DFT results

| compound | symmetry | system | theory | remark | result | observed |
|---|---|---|---|---|---|---|
| AlInCu2O4 | C2/m, No. 12 | - | PBE | doubtful | m_h* (harmonic average over directions) 2.951 m₀ | - |
| SnBrI | - | two-dimensional structure, at the lattice parameters of PbBrI | PBE+D3(BJ) | doubtful | m_h* (harmonic average over directions) 2.337 m₀ | - |
| α-cristobalite SiO2 | P41212 | - | PBE | - | m_h* (harmonic average over directions) 1.964 m₀ | - |
| bismuth trisulfide | - | two-dimensional structure, in-plane strain: +1%, biaxial | r2SCAN | - | m_h* (harmonic average over directions) 1.526 m₀; elastic strain energy 0.884 meV atom⁻¹; average in-plane stress σ_2D (+ tensile, − compressive) 0.355 N/m | - |
| GaAl3N4 | Pm | +1% biaxial strain in the (010) plane | PBEsol | - | m_h* (harmonic average over directions) 0.703 m₀; elastic strain energy 2.642 meV atom⁻¹; mean in-plane stress σ_∥ (positive = tensile) 3.947 GPa | - |
| Ga3PAs2 | Cc, No. 9 | biaxially strained by +0.75% in the (010) plane | r2SCAN | - | m_h* (harmonic average over directions) 0.171 m₀; elastic strain energy 1.205 meV atom⁻¹; mean in-plane stress σ_∥ (positive = tensile) 1.272 GPa | - |
| Ti2PbSrO6 | P4/mmm, No. 123 | biaxially strained by -0.75% in the (001) plane | r2SCAN | doubtful | m_h* (harmonic average over directions) 1.395 m₀ | - |
| gadolinium scandium oxide | Pnma, No. 62 | +1.6% axial strain in the [010] direction | r2SCAN | - | m_h* (harmonic average over directions) 1.022 m₀; max. atomic spin moment m_s 6.755 μ_B | - |
| titania | Fd-3m, No. 227 | under 1.5 GPa pressure | PBE | doubtful | m_h* (harmonic average over directions) 1.311 m₀ | TiO2 (anatase, I41/amd) at ambient pressure: hole mass = 0.8 m_e |
| MgZnSnSe4 | Aem2 | - | PBEsol | - | m_h* (harmonic average over directions) 0.390 m₀; total-energy difference E − E(ordered I-4) 0.160 meV atom⁻¹ | - |
| indium(II) sulfide | - | two-dimensional structure, +1.5% in-plane uniaxial strain perpendicular to the shortest lattice vector | PBE | doubtful | m_h* (harmonic average over directions) 3.333 m₀ | - |
| Cd4ZnSe5 | I-4m2 | -0.8% uniaxial strain along [001] | PBEsol | - | m_h* (harmonic average over directions) 0.154 m₀; elastic strain energy 0.173 meV atom⁻¹; σ_uniaxial (tensile > 0) -0.226 GPa | - |